## Pt2Ag4Au3 [P-1]
r2SCAN meta-GGA results
plasma frequency ω_p: 6.42 eV
rms band velocity at the Fermi level: 9.41 ×10⁵ m/s
interconnect figure of merit ρλ: 11.8 ×10⁻¹⁶ Ω m²
plasma frequency along the direction where it is lowest: 6.19 eV
ω_p,max: 6.63 eV
ρλ product along the best axis: 10.7 ×10⁻¹⁶ Ω m²

## VMnRuZn [F-43m]
r2SCAN meta-GGA results
plasma frequency ω_p: 3.81 eV
rms band velocity at the Fermi level: 3.10 ×10⁵ m/s
interconnect figure of merit ρλ: 12.1 ×10⁻¹⁶ Ω m²
transport spin polarization: -36 %

## Pd3Pt4Sb [I4/mmm]
r2SCAN meta-GGA results
plasma frequency ω_p: 3.11 eV
rms band velocity at the Fermi level: 2.14 ×10⁵ m/s
interconnect figure of merit ρλ: 13.8 ×10⁻¹⁶ Ω m²
plasma frequency along the direction where it is lowest: 2.87 eV
ω_p,max: 3.22 eV
ρλ product along the best axis: 12.6 ×10⁻¹⁶ Ω m²

## CrNi8Ir2 [C2/m]
r2SCAN meta-GGA results
plasma frequency ω_p: 3.32 eV
rms band velocity at the Fermi level: 2.10 ×10⁵ m/s
interconnect figure of merit ρλ: 10.8 ×10⁻¹⁶ Ω m²
plasma frequency along the direction where it is lowest: 2.83 eV
ω_p,max: 3.84 eV
ρλ product along the best axis: 8.47 ×10⁻¹⁶ Ω m²

## Pd9AgSb2 [P4/mmm]
r2SCAN meta-GGA results
plasma frequency ω_p: 2.85 eV
rms band velocity at the Fermi level: 3.12 ×10⁵ m/s
interconnect figure of merit ρλ: 22.1 ×10⁻¹⁶ Ω m²
plasma frequency along the direction where it is lowest: 2.58 eV
ω_p,max: 2.97 eV
ρλ product along the best axis: 21.5 ×10⁻¹⁶ Ω m²

## Mg3Ir2Al7 [C2/c]
r2SCAN meta-GGA results
plasma frequency ω_p: 3.24 eV
rms band velocity at the Fermi level: 4.83 ×10⁵ m/s
interconnect figure of merit ρλ: 24.2 ×10⁻¹⁶ Ω m²
plasma frequency along the direction where it is lowest: 2.61 eV
ω_p,max: 3.80 eV
ρλ product along the best axis: 19.5 ×10⁻¹⁶ Ω m²

## Nb3O [R-3c]
r2SCAN meta-GGA results
plasma frequency ω_p: 3.45 eV
rms band velocity at the Fermi level: 3.30 ×10⁵ m/s
interconnect figure of merit ρλ: 14.5 ×10⁻¹⁶ Ω m²
plasma frequency along the direction where it is lowest: 2.95 eV
ω_p,max: 3.67 eV
ρλ product along the best axis: 12.9 ×10⁻¹⁶ Ω m²

## AuZnSb2 [Cm]
r2SCAN meta-GGA results
plasma frequency ω_p: 5.31 eV
rms band velocity at the Fermi level: 8.35 ×10⁵ m/s
interconnect figure of merit ρλ: 16.2 ×10⁻¹⁶ Ω m²
plasma frequency along the direction where it is lowest: 3.77 eV
ω_p,max: 6.72 eV
ρλ product along the best axis: 10.8 ×10⁻¹⁶ Ω m²

## Mg2In2Sn [C2/c]
r2SCAN meta-GGA results
plasma frequency ω_p: 6.56 eV
rms band velocity at the Fermi level: 10.6 ×10⁵ m/s
interconnect figure of merit ρλ: 12.8 ×10⁻¹⁶ Ω m²
plasma frequency along the direction where it is lowest: 6.34 eV
ω_p,max: 6.87 eV
ρλ product along the best axis: 11.7 ×10⁻¹⁶ Ω m²

## C15 SrRh2
r2SCAN meta-GGA results
plasma frequency ω_p: 4.38 eV
rms band velocity at the Fermi level: 4.18 ×10⁵ m/s
interconnect figure of merit ρλ: 13.3 ×10⁻¹⁶ Ω m²
transport spin polarization: 38 %

## Ba3Pt2Bi4 [C2/m]
r²SCAN+rVV10 results
plasma frequency ω_p: 1.50 eV
rms band velocity at the Fermi level: 3.39 ×10⁵ m/s
interconnect figure of merit ρλ: 81.5 ×10⁻¹⁶ Ω m²
plasma frequency along the direction where it is lowest: 0.93 eV
ω_p,max: 1.76 eV
ρλ product along the best axis: 61.6 ×10⁻¹⁶ Ω m²

## MgMn2Ga2 [P4/mbm]
r2SCAN meta-GGA results
plasma frequency ω_p: 3.62 eV
rms band velocity at the Fermi level: 6.40 ×10⁵ m/s
interconnect figure of merit ρλ: 26.5 ×10⁻¹⁶ Ω m²
plasma frequency along the direction where it is lowest: 3.31 eV
ω_p,max: 4.18 eV
ρλ product along the best axis: 18.8 ×10⁻¹⁶ Ω m²

## Sc2Co5InB2 [P4/mbm]
r2SCAN meta-GGA results
plasma frequency ω_p: 1.46 eV
rms band velocity at the Fermi level: 1.73 ×10⁵ m/s
interconnect figure of merit ρλ: 43.7 ×10⁻¹⁶ Ω m²
plasma frequency along the direction where it is lowest: 1.16 eV
ω_p,max: 1.92 eV
ρλ product along the best axis: 28.3 ×10⁻¹⁶ Ω m²

## PdCuSn2 [P-3m1]
r2SCAN meta-GGA results
plasma frequency ω_p: 7.26 eV
rms band velocity at the Fermi level: 11.1 ×10⁵ m/s
interconnect figure of merit ρλ: 10.6 ×10⁻¹⁶ Ω m²
plasma frequency along the direction where it is lowest: 6.25 eV
ω_p,max: 7.71 eV
ρλ product along the best axis: 9.69 ×10⁻¹⁶ Ω m²

## SrSc3(BO3)4 [R32]
r2SCAN meta-GGA results
plasma frequency ω_p: 0.61 eV
rms band velocity at the Fermi level: 0.70 ×10⁵ m/s
interconnect figure of merit ρλ: 99.8 ×10⁻¹⁶ Ω m²
plasma frequency along the direction where it is lowest: 0.45 eV
ω_p,max: 0.67 eV
ρλ product along the best axis: 85.9 ×10⁻¹⁶ Ω m²

## RbPb2F7 [Cmmm]
r2SCAN meta-GGA results
plasma frequency ω_p: 2.44 eV
rms band velocity at the Fermi level: 4.21 ×10⁵ m/s
interconnect figure of merit ρλ: 36.8 ×10⁻¹⁶ Ω m²
plasma frequency along the direction where it is lowest: 1.56 eV
ω_p,max: 3.35 eV
ρλ product along the best axis: 21.2 ×10⁻¹⁶ Ω m²